Formula, Case, Functional, Remark, Shortest O–Zn bond length [Å], O-Zn bond length (max) [Å]
"fluorinated wurtzite ZnO(10-10), with 11.9 F per nm²", surface O atom (bonded to 3 Zn; 1.8 Å below the surface's top heavy atom; one of 4 alike), r²SCAN+rVV10, "the surface is metastable, as it has a lower form", 1.83, 1.90